First-principles data

Compound	Case	Theory	Remark	Binding energy of the Pt 4f7/2 photoemission line (zero at the Fermi level, calibrated using one measured line) [eV]	ΔBE(Pt 4f7/2) vs. the substrate peak [eV]	Initial-state part of BE(Pt 4f7/2) − BE(substrate Pt 4f7/2) [eV]	Final-state relaxation term in BE(Pt 4f7/2) − BE(substrate Pt 4f7/2) [eV]
pristine platinum (111) substrate	surface Pt atom (bonded to 9 Pt, and to C of the adsorbate; 0.2 Å above the adsorbate-free surface's top heavy atom; Pt-Pt 2.73 to 2.96 Å, Pt-adsorbate C 2.05 Å; one of 4 alike) beside reacted Mo(CO)6 (split into C5MoO5 (on Pt) and CO (on Pt)), 0.94 nm⁻² coverage	r²SCAN ΔSCF on r²SCAN+rVV10 geometries	its lab check passed, but had no case like this; other products may be lower	71.26	0.20	-0.17	0.37